Calculated properties

SrAgBi (001) surface (space group P4/nmm), 7.5 Å film; DFT-PBEsol; work function: 2.50 eV
PdZrAs2 (space group P4/nmm), (100) surface, 9.7 Å film; r2SCAN+D3(BJ); work function: 4.53 eV
Mn₃Rh (111) surface (space group Pm3̄m), 8.2 Å film; WC; work function: 4.85 eV
TiCo, (001)-oriented film, about 8 Å thick, with Al for the outermost Co; DFT-r2SCAN; work function: 4.68 eV
Nb4VIr5 (space group P4/mmm), (110) surface, 4.0 Å film; DFT-r2SCAN; work function: 4.42 eV
YGa₃Al₂ (101̄0) surface (space group P3̄m1), 15.7 Å film; DFT-HSE06; work function: 4.13 eV
Ta₅Fe (110) surface (space group P4/mmm), 9.0 Å film; r2SCAN+rVV10; work function: 4.79 eV
V₃Mo (010) surface (space group Cmcm), 12.6 Å film; r2SCAN+SOC; work function: 4.74 eV
NbW₈ (100) surface (space group I4/mmm), 9.5 Å film; DFT-HSE06; work function: 4.34 eV
BaLa₂O₂ (101) surface (space group I4/mmm), 8.1 Å film; DFT-PBEsol; work function: 2.30 eV
InTeS2 (space group R-3m), (11-20) surface, 13.2 Å film; DFT-PBEsol; work function: 4.68 eV
YMnNiGe₂ (100) surface (space group I4̄m2), 6.0 Å film; DFT-PBEsol; work function: 4.09 eV
Ag₄Cu (110) surface (space group P4/mmm), 8.1 Å film; r2SCAN+D3(BJ); work function: 4.29 eV
triplatinum tetroxide (111) surface (space group Pm3̄n), 8.1 Å film; DFT-HSE06; work function: 5.87 eV
Mg8AuAl2 (space group Immm), (001) surface, 14.3 Å film; rev-vdW-DF2; work function: 4.37 eV
IrRh₂Pt (110) surface (space group P4/mmm), 3.8 Å film; DFT (LDA); work function: 5.57 eV